Ga6S6Te2Se in C2/m; rev-vdW-DF2 (remark: doubtful: the cell and its end members may not have kept one structure); energy of mixing from Ga2S2Te and Ga2S2Se in the R-3m structure 8.592 meV/atom
Ga6S6TeSe2 in C2/m; rMS-RPBEl (remark: doubtful: it includes the strain energy of another functional's geometry); energy of mixing from Ga2S2Te and Ga2S2Se in the R-3m structure 13.46 meV/atom